Q: What does HSE give for a random solid solution of CuAl(S1−xSex)2 (x = 0.375) in #122?
A: The calculated band gap is 2.8 eV.